SrAgGa3 in Cmcm by DFT (r2SCAN) → lightness (L*) 80, a* 2, b* value 4, CIE 1976 a,b chroma 5